DFT results

We ran transition-state theory on rev-vdW-DF2//r²SCAN+rVV10 on the reaction O-H* + SiH(NMe2)3 → O-SiH(NMe2)2* + HNMe2 (first ligand exchange) on Ge(100)-(2×1), with one OH and one H on each dimer, and every OH on the same side of the row (1.28 nm² cell) (remark: r2SCAN+rVV10 missed its lab check on barriers) and found that its log10[k(100 °C)/s⁻¹], starting from the adsorbed state is 4.0, its log10[k(200 °C)/s⁻¹], starting from the adsorbed state is 5.7, its log10[k(300 °C)/s⁻¹], starting from the adsorbed state is 6.9 and its log10[k(400 °C)/s⁻¹], starting from the adsorbed state is 7.7.

When the reaction N-H* + GaMe3 → N-GaMe2* + CH4 (first ligand exchange) on α-cristobalite SiO2(101) with 4.9 NH2 per nm² (1.63 nm² cell) is calculated with transition-state theory on r²SCAN+rVV10 (remark: this method missed its lab check on barriers; the surface is metastable, as it has a lower form), the base-10 log of the elementary-step rate constant, in s⁻¹, from the adsorbed initial state at 400 °C is 3.3.